GaAs (gallium arsenide) (F4̄3m), shear plane (110), shear direction [11̄0], remaining stresses zero / RPBE (remark: the same calculation in r2SCAN missed its lab check; another distortion may set in much earlier) / theoretical shear strength at the first true-stress peak 6.02 GPa
AlN(10-10), with one NH2 on each top Al and one H on each top N, reaction N-AlMe(OiPr)* + NH3 → N-Al(NH2)(OiPr)* + CH4 (co-reactant's ligand exchange; following N-H* + AlMe2(OiPr) → N-AlMe(OiPr)* + CH4; the grafted Al is bonded to one N and one NH2 of the surface), 0.93 nm² cell / r2SCAN+rVV10 (remark: not checked against measurements) / reactant adsorption energy (negative if bound) -0.42 eV / ΔE_rxn from the separated reactants to the separated products -0.34 eV / best-site reaction energy including product desorption, from separated reactants to separated products (best of the sites found) -1.11 eV / product-complex energy relative to the separated reactants (products adsorbed, not yet desorbed) -0.58 eV / product desorption energy 0.24 eV